WRhPtNi(1 0 0) [No. 119], d_slab = 7.6 Å
functional: vdW-DF
density of states within about 0.2 eV of the Fermi level: 1.100 states/eV per atom

CrIr [P4/mmm], (110) surface, 13.1 Å film
functional: DFT-r2SCAN
remark: doubtful: the cells may be in different spin or electronic states, so their differences needn't come from the stated change
density of states within about 0.2 eV of the Fermi level: 0.969 states/eV per atom